- the gas-phase protolysis ZrCl4 + CH3OH → Zr(CH3O)Cl3 + HCl: ωB97X-D3(BJ) ΔS‡(298 K, 1 bar) relative to separated reactants on the singlet surface -149.7 J/(mol K), zero-point energy correction to the activation enthalpy from separated reactants (singlet pathway) -9.1 kJ/mol
- aqueous cleavage of the Si-H bond of Si(OSiH3)3-H (a cluster model of silicon's native oxide) by water (helped by ethylenediamine), 3 further explicit waters, etchant at 1 mol/L, associative path: PBE0-D3(BJ)/SMD//B3LYP-D4 (remark: this method missed its lab check) Δ‡G at 25 °C (greatest increase from the reactants or any preceding local minimum) 57.9 kJ/mol, log10(k_Eyring/s⁻¹) per bond at 25 °C with 1 mol/L etchant 2.7
- CHCCHCC* → CHCC* + CHC* on Al/Co-terminated CoAl(110): optB88-vdW//rev-vdW-DF2 (remark: the same calculation in rev-vdW-DF2 missed its lab check) forward activation barrier from the adsorbed reactant 1.63 eV
- monoclinic HfO2 (space group P21/c), N on O's site next to Si on Hf's site, charge +2, spin 1/2, on the O site with 3 Hf at a mean 2.08 Å, about C1 symmetry, nucleus: O with 3 Hf at 2.04 to 2.13 Å, 2.66 Å from the atom with the most spin: HSE06 smallest-magnitude principal value of the ¹⁷O hyperfine tensor -0.73 MHz, intermediate-magnitude principal value of the ¹⁷O hyperfine tensor -1.09 MHz, ¹⁷O principal hyperfine coupling constant (largest in magnitude) -6.89 MHz, core-polarisation term of the isotropic ¹⁷O HFCC 1.39 MHz